Relaxed structures from a DFT study of Sn on Ge's site in Ge4Se3S (P-1)

They can include metastable forms and reference structures, such as a clean host or a free molecule. Learned potentials proposed many of the starting structures, and made any amorphous part.

A periodic cell (Ge31S8Se24Sn), relaxed in r2SCAN+rVV10:
64
Lattice="-11.7588 0.0165 -0.0215 3.5389 -2.9523 -10.8487 -3.7098 -11.5476 0.0072" pbc="T T T"
Sn -11.689 -13.467 -9.737
Ge -5.858 -13.446 -9.52
Ge -6.943 -7.655 -9.525
Ge -1.075 -7.669 -9.515
Ge -3.425 -10.586 -9.432
Ge -9.317 -10.528 -9.434
Ge -4.518 -4.8 -9.434
Ge 1.312 -4.804 -9.426
Se -8.357 -13.817 -9.197
Se -2.587 -13.829 -9.226
Se -5.946 -10.916 -9.223
Se -0.076 -10.809 -9.212
Se -3.568 -8.053 -9.221
Se -9.434 -8.003 -9.221
Se -7.034 -5.133 -9.204
Se -1.192 -5.144 -9.203
S -8.862 -10.914 -7.059
S -2.982 -10.929 -7.056
S -4.08 -5.156 -7.054
S -9.963 -5.126 -7.069
Se -6.525 -8.01 -7.021
Se -0.656 -7.985 -7
Se -7.621 -2.214 -6.997
Se -1.756 -2.218 -7.006
Ge -8.821 -13.329 -6.696
Ge -2.937 -13.348 -6.725
Ge -12.354 -10.515 -6.741
Ge -6.475 -10.549 -6.73
Ge -4.012 -7.57 -6.723
Ge -9.897 -7.536 -6.717
Ge -1.7 -4.757 -6.71
Ge -7.574 -4.744 -6.707
Ge -10.229 -9.728 -4.151
Ge -4.355 -9.74 -4.161
Ge -11.316 -3.955 -4.163
Ge -8.97 -1.168 -4.188
Ge -7.909 -6.922 -4.146
Ge -2.028 -6.926 -4.149
Ge -5.448 -3.95 -4.144
Ge -3.12 -1.155 -4.149
Se -4.307 -12.273 -3.853
Se -11.27 -6.49 -3.85
Se -10.174 -12.262 -3.834
S -7.849 -9.337 -3.803
S -1.975 -9.347 -3.823
Se -5.394 -6.487 -3.837
S -8.932 -3.576 -3.811
S -3.066 -3.568 -3.8
Se -10.758 -9.359 -1.654
Se -4.898 -9.347 -1.663
Se -11.847 -3.589 -1.667
Se -9.439 -0.675 -1.676
Se -2.475 -6.457 -1.641
Se -8.356 -6.447 -1.644
Se -5.971 -3.579 -1.648
Se -3.561 -0.675 -1.64
Ge -13.271 -9.688 -1.479
Ge -7.417 -9.69 -1.426
Ge -8.487 -3.912 -1.43
Ge -2.611 -3.925 -1.422
Ge -0.171 -1.083 -1.368
Ge -10.849 -6.829 -1.337
Ge -4.973 -6.82 -1.33
Ge -6.055 -1.054 -1.329

A periodic cell (Ge31S8Se24Sn), relaxed in r2SCAN+rVV10:
64
Lattice="-11.7588 0.0165 -0.0215 3.5389 -2.9523 -10.8487 -3.7098 -11.5476 0.0072" pbc="T T T"
Ge -11.746 -13.426 -9.567
Ge -5.882 -13.427 -9.55
Ge -9.308 -10.565 -9.474
Ge -6.951 -7.66 -9.54
Ge -1.073 -7.646 -9.529
Ge 1.355 -4.792 -9.452
Ge -3.448 -10.58 -9.433
Ge -4.519 -4.802 -9.448
Se -0.062 -10.921 -9.274
Se -8.373 -13.815 -9.237
Se -2.491 -13.81 -9.234
Se -5.972 -10.898 -9.245
Se -9.444 -8.029 -9.241
Se -3.566 -8.042 -9.22
Se -7.037 -5.132 -9.243
Se -1.169 -5.113 -9.241
S -8.867 -10.921 -7.087
S -3.092 -10.946 -7.06
S -4.074 -5.152 -7.07
S -9.939 -5.114 -7.094
Se -7.614 -2.225 -7.056
Se -6.527 -8 -7.031
Se -0.646 -7.889 -7.018
Se -1.774 -2.226 -7.046
Ge -7.556 -4.758 -6.752
Ge -8.81 -13.33 -6.734
Ge -2.981 -13.343 -6.735
Ge -6.474 -10.539 -6.743
Ge -4.016 -7.565 -6.725
Ge -9.893 -7.517 -6.741
Ge -1.692 -4.764 -6.74
Sn -12.294 -10.557 -6.582
Ge -7.902 -6.92 -4.151
Ge -10.216 -9.73 -4.118
Ge -4.385 -9.73 -4.136
Ge -2.039 -6.914 -4.141
Ge -5.444 -3.95 -4.142
Ge 0.43 -3.965 -4.129
Ge -8.992 -1.174 -4.123
Ge -3.116 -1.152 -4.144
Se -10.183 -12.269 -3.832
Se -4.31 -12.266 -3.826
S -7.837 -9.337 -3.798
S -1.996 -9.334 -3.793
Se -11.276 -6.484 -3.846
Se -5.39 -6.487 -3.838
S -8.94 -3.58 -3.799
S -3.063 -3.563 -3.794
Se -11.855 -3.57 -1.656
Se -10.766 -9.351 -1.638
Se -4.883 -9.358 -1.639
Se -8.354 -6.453 -1.646
Se -2.476 -6.447 -1.642
Se -5.971 -3.583 -1.646
Se -9.442 -0.665 -1.642
Se -3.56 -0.674 -1.644
Ge -13.284 -9.679 -1.432
Ge -7.4 -9.688 -1.419
Ge -8.487 -3.924 -1.419
Ge -2.613 -3.916 -1.415
Ge -10.85 -6.818 -1.335
Ge -4.968 -6.832 -1.322
Ge -6.051 -1.059 -1.325
Ge -0.184 -1.061 -1.321

A periodic cell (Ge31S8Se24Sn), relaxed in r2SCAN+rVV10:
64
Lattice="-11.7588 0.0165 -0.0215 3.5389 -2.9523 -10.8487 -3.7098 -11.5476 0.0072" pbc="T T T"
Ge -11.751 -13.425 -9.567
Ge -5.88 -13.428 -9.55
Ge -9.311 -10.563 -9.454
Ge -3.447 -10.565 -9.457
Ge -6.956 -7.656 -9.544
Ge -1.081 -7.652 -9.535
Ge -4.53 -4.792 -9.454
Ge 1.355 -4.815 -9.446
Se -8.371 -13.805 -9.224
Se -2.489 -13.822 -9.249
Se -5.961 -10.904 -9.224
Se -0.077 -10.916 -9.237
Se -9.451 -8.032 -9.232
Se -3.575 -8.034 -9.222
Se -7.047 -5.131 -9.225
Se -1.165 -5.129 -9.224
S -8.864 -10.916 -7.072
S -2.992 -10.924 -7.081
S -9.955 -5.137 -7.086
S -4.075 -5.147 -7.072
Se -7.601 -2.227 -7.059
Se -6.538 -7.997 -7.035
Se -0.662 -7.992 -7.025
Se -1.757 -2.224 -7.045
Ge -2.959 -13.344 -6.771
Ge -0.609 -10.525 -6.758
Ge -8.795 -13.328 -6.722
Ge -6.48 -10.532 -6.728
Ge -4.024 -7.56 -6.72
Ge -9.901 -7.548 -6.731
Ge -7.568 -4.765 -6.732
Ge -1.694 -4.763 -6.728
Sn -12.763 -12.624 -4.283
Ge -10.192 -9.72 -4.139
Ge -4.366 -9.732 -4.119
Ge -7.913 -6.91 -4.129
Ge -2.047 -6.936 -4.123
Ge -11.336 -3.984 -4.146
Ge -5.455 -3.942 -4.136
Ge -3.128 -1.149 -4.128
Se -4.316 -12.263 -3.804
Se -10.082 -12.239 -3.834
S -7.822 -9.325 -3.791
S -1.987 -9.344 -3.769
Se -11.291 -6.511 -3.841
Se -5.4 -6.479 -3.84
S -8.957 -3.661 -3.823
S -3.073 -3.561 -3.795
Se -11.86 -3.574 -1.65
Se -10.759 -9.361 -1.642
Se -4.887 -9.35 -1.628
Se -8.355 -6.46 -1.626
Se -2.483 -6.441 -1.627
Se -5.988 -3.575 -1.648
Se -9.448 -0.655 -1.569
Se -3.546 -0.676 -1.621
Ge -13.281 -9.674 -1.401
Ge -7.403 -9.687 -1.411
Ge -8.51 -3.921 -1.448
Ge -2.62 -3.908 -1.417
Ge -10.85 -6.838 -1.331
Ge -4.977 -6.822 -1.329
Ge -0.183 -1.06 -1.294
Ge -6.046 -1.046 -1.331

A periodic cell (Ge71S18Se54Sn), relaxed in r2SCAN+rVV10:
144
Lattice="7.2487 8.5952 -10.8559 7.1351 8.7137 10.8612 10.3895 -8.62 10.8881" pbc="T T T"
S 5.503 6.388 -7.061
Se 7.829 9.314 -7.019
Ge 7.887 6.76 -6.73
Ge 7.553 4.629 -4.11
Ge 10.019 7.6 -4.116
Ge 12.346 10.399 -4.111
Se 10.079 5.048 -3.841
S 12.406 7.974 -3.787
Se 4.696 2.173 -1.636
Se 10.577 2.165 -1.626
Se 7.118 5.066 -1.617
Se 12.995 5.07 -1.614
Se 9.496 7.935 -1.624
Se 11.917 10.845 -1.617
Ge 8.051 1.844 -1.42
Ge 13.929 1.837 -1.41
Ge 2.168 1.856 -1.434
Ge 6.97 7.604 -1.415
Ge 12.848 7.613 -1.418
Ge 11.775 13.389 -1.415
Ge 4.605 4.707 -1.346
Ge 10.485 4.701 -1.339
Ge 9.41 10.47 -1.335
Ge 6.053 1.063 1.356
Ge 11.916 1.054 1.36
Ge 17.808 1.052 1.36
Ge 8.491 3.914 1.444
Ge 10.857 6.829 1.364
Ge 16.735 6.842 1.381
Ge 13.293 9.682 1.446
Ge 15.651 12.603 1.361
Ge 14.362 3.898 1.477
Se 3.542 0.698 1.627
Se 9.41 0.681 1.638
Se 5.962 3.598 1.637
Se 11.82 3.589 1.638
Se 17.73 3.579 1.635
Se 8.346 6.458 1.636
Se 10.765 9.364 1.649
Se 16.633 9.388 1.642
Se 13.141 12.226 1.637
Se 15.549 15.14 1.64
Se 15.295 0.677 1.653
Se 14.227 6.448 1.653
S 4.129 -2.201 3.809
S 10.009 -2.227 3.818
S 14.693 3.519 3.845
S 3.048 3.564 3.788
S 8.925 3.558 3.811
S 7.847 9.331 3.803
S 13.728 9.325 3.816
Se 6.452 0.718 3.859
Se 12.312 0.69 3.863
Se 5.381 6.492 3.852
Se 11.264 6.483 3.863
Se 17.148 6.602 3.882
Se 10.176 12.261 3.855
Se 16.049 12.269 3.862
Ge 12.39 -1.854 4.148
Ge 6.513 -1.832 4.143
Ge 3.107 1.138 4.115
Ge 8.978 1.134 4.133
Ge 14.821 1.11 4.143
Ge 5.435 3.939 4.126
Ge 11.317 3.927 4.135
Ge 7.907 6.905 4.126
Ge 13.791 6.899 4.139
Ge 10.231 9.709 4.138
Ge 16.115 9.711 4.143
Ge 12.701 12.677 4.127
Ge 18.573 12.682 4.138
Sn 17.249 3.906 4.351
Ge 8.65 -1.008 6.744
Ge 7.567 4.774 6.736
Ge 13.43 4.759 6.742
Ge 9.895 7.576 6.744
Ge 12.364 10.541 6.736
Ge 18.246 10.534 6.746
Ge 6.185 -3.973 6.751
Ge 12.064 -3.979 6.758
Ge 14.535 -1.022 6.756
Ge 10.977 1.792 6.751
Ge 16.867 1.761 6.795
Ge 19.351 4.752 6.785
Ge 15.771 7.586 6.754
Se 8.711 -3.559 7.029
Se 14.591 -3.571 7.038
Se 7.623 2.22 7.014
Se 13.504 2.208 7.032
Se 12.421 7.989 7.02
Se 18.3 7.981 7.036
S 16.924 -0.656 7.1
S 11.037 -0.632 7.076
Se 19.392 2.197 7.053
S 21.729 5.129 7.101
S 9.953 5.151 7.067
S 15.822 5.15 7.069
S 14.748 10.916 7.071
S 20.63 10.909 7.081
Se 9.208 -6.438 9.238
Se 11.627 -3.532 9.247
Se 8.125 -0.659 9.235
Se 14.002 -0.671 9.245
Se 10.539 2.246 9.241
Se 7.048 5.119 9.229
Se 12.917 5.108 9.234
Se 9.454 8.027 9.234
Se 15.335 8.014 9.246
Se 16.42 2.236 9.266
Se 18.796 5.1 9.258
Se 21.217 8.007 9.257
Ge 11.474 -0.99 9.447
Ge 10.387 4.789 9.437
Ge 16.268 4.779 9.443
Ge 9.118 -3.904 9.535
Ge 8.03 1.878 9.516
Ge 13.904 1.861 9.533
Ge 12.824 7.644 9.52
Ge 18.709 7.641 9.537
Ge 6.945 7.657 9.51
Ge 15.36 -1.783 12.242
Ge 14.278 4.003 12.23
Ge 20.162 3.983 12.243
Ge 12.996 -4.69 12.296
Ge 11.914 1.104 12.301
Ge 17.807 1.072 12.321
Ge 22.588 6.85 12.318
Ge 10.826 6.869 12.299
Ge 16.706 6.853 12.311
Se 12.851 -2.143 12.511
Se 15.28 0.755 12.519
Se 11.768 3.644 12.5
Se 17.652 3.614 12.515
Se 14.181 6.535 12.515
Se 20.062 6.518 12.522
S 12.371 0.759 14.672
Se 14.69 3.656 14.728
Ge 12.419 -1.653 14.998
Ge 14.755 1.108 15.005
Ge 17.214 4.063 15.005
Ge 14.409 -1.038 17.622
Ge 16.873 1.931 17.611
Se 16.932 -0.622 17.895
S 19.257 2.309 17.946

A periodic cell (Ge31S8Se24Sn), relaxed in HSE06:
64
Lattice="-11.7588 0.0165 -0.0215 3.5389 -2.9523 -10.8487 -3.7098 -11.5476 0.0072" pbc="T T T"
Ge -11.758 -13.418 -9.561
Ge -5.892 -13.42 -9.539
Ge -9.314 -10.563 -9.478
Ge -6.961 -7.653 -9.536
Ge -1.078 -7.638 -9.522
Ge -4.52 -4.798 -9.452
Ge 1.351 -4.785 -9.452
Ge -3.453 -10.577 -9.427
Se -0.066 -10.916 -9.268
Se -8.383 -13.815 -9.231
Se -2.498 -13.807 -9.224
Se -5.98 -10.893 -9.244
Se -9.453 -8.031 -9.236
Se -3.569 -8.04 -9.22
Se -7.038 -5.126 -9.24
Se -1.171 -5.106 -9.241
S -8.869 -10.919 -7.101
S -3.098 -10.948 -7.063
S -4.076 -5.153 -7.083
S -9.937 -5.109 -7.104
Se -7.618 -2.213 -7.058
Se -6.532 -7.992 -7.034
Se -0.645 -7.873 -7.017
Se -1.775 -2.223 -7.044
Ge -6.483 -10.536 -6.752
Ge -7.563 -4.75 -6.76
Ge -8.812 -13.322 -6.741
Ge -2.985 -13.336 -6.734
Ge -4.017 -7.558 -6.733
Ge -9.894 -7.5 -6.749
Ge -1.699 -4.76 -6.75
Sn -12.302 -10.546 -6.58
Ge -10.21 -9.728 -4.111
Ge -4.373 -9.734 -4.128
Ge -7.898 -6.933 -4.142
Ge -2.031 -6.924 -4.135
Ge -11.324 -3.952 -4.144
Ge -5.44 -3.956 -4.135
Ge -8.989 -1.183 -4.12
Ge -3.115 -1.165 -4.139
Se -10.182 -12.268 -3.832
Se -4.309 -12.273 -3.829
S -7.837 -9.343 -3.784
S -1.989 -9.337 -3.786
Se -11.269 -6.488 -3.846
Se -5.386 -6.495 -3.835
S -8.942 -3.581 -3.787
S -3.065 -3.569 -3.785
Se -11.848 -3.578 -1.659
Se -10.764 -9.358 -1.64
Se -4.88 -9.367 -1.642
Se -8.346 -6.452 -1.648
Se -2.469 -6.447 -1.646
Se -5.965 -3.594 -1.647
Se -9.437 -0.668 -1.647
Se -3.552 -0.674 -1.649
Ge -13.283 -9.684 -1.434
Ge -7.396 -9.692 -1.413
Ge -8.482 -3.927 -1.419
Ge -2.607 -3.919 -1.417
Ge -10.841 -6.826 -1.343
Ge -4.959 -6.841 -1.326
Ge -6.042 -1.069 -1.336
Ge -0.177 -1.07 -1.334

A periodic cell (Ge31S8Se24Sn), relaxed in DD-RSH-CAM:
64
Lattice="-11.7588 0.0165 -0.0215 3.5389 -2.9523 -10.8487 -3.7098 -11.5476 0.0072" pbc="T T T"
Ge -11.758 -13.419 -9.571
Ge -5.891 -13.422 -9.55
Ge -9.312 -10.565 -9.481
Ge -6.96 -7.655 -9.546
Ge -1.078 -7.639 -9.533
Ge -4.518 -4.801 -9.455
Ge 1.354 -4.788 -9.456
Ge -3.45 -10.579 -9.432
Se -0.068 -10.915 -9.27
Se -8.385 -13.815 -9.23
Se -2.5 -13.806 -9.223
Se -5.981 -10.892 -9.246
Se -9.455 -8.03 -9.235
Se -3.572 -8.039 -9.22
Se -7.04 -5.125 -9.241
Se -1.172 -5.105 -9.243
S -8.871 -10.919 -7.097
S -3.099 -10.946 -7.061
S -4.076 -5.152 -7.079
S -9.938 -5.108 -7.099
Se -7.621 -2.209 -7.058
Se -6.536 -7.989 -7.033
Se -0.65 -7.87 -7.018
Se -1.779 -2.22 -7.043
Ge -7.562 -4.749 -6.751
Ge -8.812 -13.322 -6.729
Ge -2.986 -13.334 -6.724
Ge -6.483 -10.536 -6.744
Ge -4.017 -7.558 -6.722
Ge -9.895 -7.5 -6.738
Ge -1.699 -4.761 -6.741
Sn -12.301 -10.546 -6.571
Ge -7.898 -6.933 -4.153
Ge -3.115 -1.166 -4.15
Ge -10.208 -9.729 -4.117
Ge -4.374 -9.734 -4.137
Ge -2.031 -6.925 -4.146
Ge -5.44 -3.956 -4.143
Ge 0.435 -3.969 -4.131
Ge -8.989 -1.185 -4.129
Se -10.178 -12.272 -3.832
Se -4.305 -12.277 -3.83
S -7.834 -9.343 -3.788
S -1.989 -9.338 -3.79
Se -11.265 -6.492 -3.846
Se -5.382 -6.499 -3.835
S -8.941 -3.584 -3.791
S -3.063 -3.57 -3.79
Se -11.847 -3.578 -1.659
Se -10.763 -9.358 -1.639
Se -4.879 -9.367 -1.642
Se -8.343 -6.452 -1.649
Se -2.467 -6.448 -1.647
Se -5.964 -3.594 -1.645
Se -9.434 -0.668 -1.648
Se -3.549 -0.675 -1.65
Ge -13.286 -9.681 -1.43
Ge -7.399 -9.689 -1.409
Ge -8.485 -3.924 -1.415
Ge -2.61 -3.916 -1.414
Ge -10.841 -6.824 -1.332
Ge -4.96 -6.839 -1.316
Ge -6.042 -1.067 -1.324
Ge -0.177 -1.068 -1.323
